| compound | space group | functional | plasma frequency ωp [eV] | root-mean-square Fermi velocity [×10⁵ m/s] | resistivity–mean free path product (ρλ) [×10⁻¹⁶ Ω m²] | min. plasma freq. [eV] | plasma frequency along the direction where it is highest [eV] | ρ × λ (best axis) [×10⁻¹⁶ Ω m²] |
|---|---|---|---|---|---|---|---|---|
| tetragonal LaAuBi2 intermetallic | P4/nmm, #129 | r²SCAN+rVV10 | 4.44 | 7.64 | 22.5 | 2.72 | 5.09 | 18.6 |
| hexagonal CoIn6Sn2 intermetallic | P-62m, #189 | r2SCAN | 3.98 | 6.32 | 21.7 | 3.65 | 4.57 | 17.8 |